| Crystal | Space group | Functional | S p contribution to the DOS at the Fermi level [%] |
|---|---|---|---|
| LiCo₂S₄ | Fd-3m, #227 | r²SCAN | 58 |